{"compound": "Zr4GeC3", "space_group": "P63/mmc", "method": "r2SCAN, from the optical spectrum", "intraband plasma energy ħω_p [eV]": 4.21}
{"compound": "TiTa2O6", "space_group": "P-1", "method": "r²SCAN", "atomic volume [Å³ per atom]": 11}
{"compound": "Er2NiGe", "space_group": "Amm2", "method": "r²SCAN", "bulk modulus [GPa]": 89}
{"compound": "α-niobium(IV) oxide", "space_group": "I41/a", "method": "r2SCANh", "remark": "without LO-TO splitting", "top zone-centre optical mode [cm-1]": 819}
{"compound": "BiSb3O9", "space_group": "P21/m", "method": "r2SCAN+rVV10", "ρ [g/cm^3]": 7.29, "formation energy ΔEcp relative to the most competing phases [meV per atom]": 8, "E_coh [eV/atom]": 4.34}
{"compound": "In7Te10", "space_group": "R32", "method": "HSE06", "net magnetization [μ_B/atom]": 0.0}
{"compound": "Ba4TiSn3O12", "space_group": "P4/mmm", "method": "G₀W₀@r2SCAN, with spin-orbit coupling where it matters, at 300 K", "G0W0 hole density-of-states effective mass [m0]": 1.68}
{"compound": "Ca3AuSn3", "space_group": "C2/m", "method": "r²SCAN", "bulk modulus [GPa]": 50}